{"compound": "RaSr4", "space_group": "I4/m", "method": "r²SCAN", "atomic volume [Å^3/atom]": 59.9}
{"compound": "Li3Cu2SbO6", "space_group": "No. 12", "method": "r²SCAN", "maximum on-site magnetic moment [μB]": 0.66, "saturation magnetic polarisation J_s [T]": 0.00, "FM stabilisation energy against the most favourable competing order [meV per magnetic atom]": -9}
{"compound": "Ca2NH", "space_group": "No. 166", "method": "HSE", "theoretical E_g^dir [eV]": 2.94}
{"compound": "SiAsCl", "space_group": "No. 31", "method": "rev-vdW-DF2", "volumetric mass density [g/cm^3]": 3.08, "energy above the lowest-energy combination of other phases [meV atom⁻¹]": 40}
{"compound": "TiMoTe", "space_group": "No. 129", "method": "r²SCAN+D4", "total magnetic moment per atom [Bohr magnetons per atom]": 0.00}
{"compound": "B4P4N4Se3", "space_group": "No. 8", "method": "r²SCAN", "atomic volume [Å^3/atom]": 22.2}
{"compound": "Na2Zr(O2)3", "space_group": "No. 157", "method": "r²SCAN", "atomic volume [Å^3/atom]": 13.5}
{"compound": "LiZnVO4", "space_group": "Cmcm", "system": "temperature: 300", "method": "r²SCAN", "c-axis lattice thermal conductivity at 300 K from the Boltzmann transport equation with r2SCAN [W/(m K)]": 4.55}